First-principles data

At the DFT (LDA) level, Sc2RuNi in P4/mmm shows an average DOS within approximately ±0.2 eV of the Fermi level of 0.371 states/eV per atom and an average v$_{F}$ of 4.137 10⁵ m/s.
At the DFT (r2SCAN) level, Zn$_{2}$ScAl$_{3}$O$_{8}$ in #8 shows a mass density of 4.453 g/cm³, a mean NN distance of 1.896 Å, a lattice parameter a of 16.91 Å, a lattice constant b of 3.135 Å, a c of 5.447 Å and a lattice parameter β (conventional cell) of 96.39 degrees.
According to DFT (PBEsol), L12 Ni$_{3}$Sn in #221 (uniaxial strain ∥ [001]: -1.2%) (remark: doubtful: the average over energy may be far from the value at the Fermi level itself, and can even change the other way) has an average DOS within approximately ±0.2 eV of the Fermi level of 0.691 states/eV per atom.
According to LAK, Co$_{7}$CuN$_{2}$ in #123 has a net magnetization of 1.22 μB/atom.
According to DFT (PBEsol), Mg$_{4}$WTe$_{3}$O$_{16}$ in #5 (ε$_{biax}$ = -2% in the (001) plane) has a total energy per atom referenced to zero strain of 7.985 meV/atom and an average in-plane normal stress (+ tensile, − compressive) of -5.668 GPa.
According to DFT (PBEsol), Mg$_{3}$Au$_{4}$Al in #139 (remark: without LO-TO splitting) has a top zone-centre optical mode of 286 1/cm.
At the PET-OMat-S (machine-learned potential) level, V$_{2}$Ni$_{3}$Zn in #123 shows a mean atomic volume of 11.9 A^3/atom.
According to DFT (PBEsol), AgCd$_{2}$AlSe$_{4}$ in #38 (remark: doubtful: it relaxed to a cell whose proportions differ from the given one's by over 8%) has an energy per atom referenced to the I-42m atomic arrangement of 77.83 meV/atom.
At the DFT (r2SCAN) level, CsCrP$_{2}$S$_{7}$ in #5 shows a ΔH$_{f}$ of -0.77 eV per atom.
According to hybrid DFT (HSE06), AuIn$_{3}$As$_{2}$S$_{2}$ in #115 (keeping the AgIn$_{3}$As$_{2}$S$_{2}$ lattice) has a theoretical energy band gap of 0.19 eV.
According to HISS, TiMoTaSe$_{6}$ in #156 has an average DOS within approximately ±0.2 eV of the Fermi level of 0.325 states/eV per atom.
At the DFT (PBEsol) level, CoNb$_{2}$Si$_{2}$ in #12 shows an average DOS within approximately ±0.2 eV of the Fermi level of 0.551 states/eV per atom.
At the PBEsol+DMFT level, ZrScTi$_{2}$V$_{2}$Ru$_{2}$ in #115 shows a theoretical energy band gap of 0.00 eV.
At the TM level, TaCo$_{4}$Au in #216 shows an average DOS within approximately ±0.2 eV of the Fermi level of 1.295 states/eV per atom, a DOS spin polarization near E$_{F}$ of -54.48 % and a largest local magnetic moment (spin contribution) of 1.244 μ_B.
According to MACE-MPA-0 (machine-learned potential), BaHOBr in #186 has a ΔH$_{f}$ of -2.17 eV per atom.
According to PET-OMat-S (machine-learned potential), V$_{5}$MoFe$_{4}$ in #123 has a minimum optical phonon frequency ω$_{min}$ at the Γ point (imaginary modes negative) of 68.94 1/cm.